Simulation summary

With vdW-DF3-opt2, we obtain for silicon at the niobium position in β-Nb2C (1 of 18 replaced) (remark: doubtful: it includes the strain energy of another functional's geometry) a ΔE_sub of 2.59 eV.